Calculated properties

At the HSE06+D3 level, Sn₃Te₄ in R3̄m, #166 (remark: without scattering by electrons; metallic, and in good metals electrons carry most of the heat; the lattice part leaves out scattering by electrons, so may be too high) shows a phonon thermal conductivity along a at 300 K from the BTE with HSE06 force constants of 2.53 W/(m K), a κL along b at 300 K (BTE, HSE06) of 2.53 W/(m K), a HSE06 κph(300 K) along the crystallographic c axis from the Peierls–Boltzmann equation of 1.18 W/(m K), a lattice thermal conductivity along the most conductive direction at 300 K from the Boltzmann transport equation with HSE06 of 2.53 W/(m K) and an isotopically pure mean κL at 300 K (HSE06, BTE) of 2.11 W/(m K).